Calculated properties

wurtzite AlN, vacancy on the N sublattice (V_N), charge 0, spin 1/2, about Cs symmetry, nucleus: Al with 3 N at 1.89 to 1.93 Å, 3.12 Å from the atom with the most spin, mean of 3 alike by PBEsol on HSE06 geometries → aluminum-27 nuclear quadrupole coupling eQV_zz/h 7.16 MHz, local spin population from Voronoi analysis 0.146 electrons
α-Al2O3 [R-3c], N on O's site next to N on O's site, charge +1, spin 1/2, about C1 symmetry, nucleus: Al with 5 O at 1.85 to 1.97 Å and 1 N at 2.04 Å, 2.04 Å from the atom with the most spin by HSE06 hybrid DFT → aluminum-27 nuclear quadrupole coupling eQV_zz/h 3.04 MHz, EFG asymmetry (Vxx − Vyy)/Vzz 0.67, local spin population from Voronoi analysis 0.003 electrons, atomic s spin population ρs (PAW sphere) -0.001 electrons, local p-channel spin population (PAW-sphere projection) -0.001 electrons, d-orbital spin population in the atom's PAW sphere 0.002 electrons
alpha-quartz O₂Si, vacancy-Al pair (V_O–Al_Si), charge 0, spin 1/2, about C1 symmetry, nucleus: Al with 3 O at 1.67 to 1.69 Å, part of the defect, 3.09 Å from the atom with the most spin by DD-PBE0 on HSE06 geometries (remark: this charge is never the stable one) → aluminum-27 nuclear quadrupole coupling eQV_zz/h 27.2 MHz, local spin population from Voronoi analysis 0.157 electrons